ScMg2Rh2 (Cmmm, #65)
functional: DFT (r2SCAN)
mean Bader basin volume V_Bader of Sc: 9.8 Å^3
mean Bader basin volume V_Bader of Mg: 10.3 Å^3
mean Bader basin volume V_Bader of Rh: 29.6 Å^3

ScMgPtAg (F-43m, #216)
functional: DFT (r2SCAN)
heat of formation: -0.72 eV per atom

TiTa2P (Cmcm)
functional: DFT (r2SCAN)
K0: 197 GPa

La3Pt8Sn (R3m, #160)
functional: DFT (r2SCAN)
Drude plasma frequency: 2.68 eV
root-mean-square Fermi velocity: 3.02 ×10⁵ m/s
ρ0λ product: 22.7 ×10⁻¹⁶ Ω m²
min. plasma freq.: 2.33 eV
largest principal plasma frequency: 2.84 eV
figure of merit ρλ along the optimal transport axis: 20.6 ×10⁻¹⁶ Ω m²

CaMgGa (Pmmn, #59)
functional: DFT (r2SCAN)
CIE L*: 87
redness (a*): -4
colour coordinate b*: 10
CIELAB chroma C*: 11

CsFeGaF6 (C2)
functional: r2SCAN+U shifted to the HSE06 gap
refractive index in the long-wavelength limit: 1.44
ε∞: 2.07
n(589 nm): 1.45
static electronic birefringence: 0.002
Δn(589 nm): 0.002
Vd: 74

C21H14F2OS (P21, #4)
functional: r2SCAN+rVV10 shifted to the HSE06 gap
direct-transition absorption onset at α = 1 × 10⁴ cm⁻¹: 3.45 eV
computed excess of the optical onset over the energy gap: 0.07 eV
direct-transition absorption onset at α = 10 × 10⁴ cm⁻¹: 3.56 eV
α at 589 nm (direct transitions only): 0.00 per μm
ideal solar cell efficiency for a 0.5 μm thick absorber with direct absorption only: 1.4 %

AgCu2F6 (P21/c)
functional: DFT (r2SCAN)
elastic tensor component C46: -14.1 GPa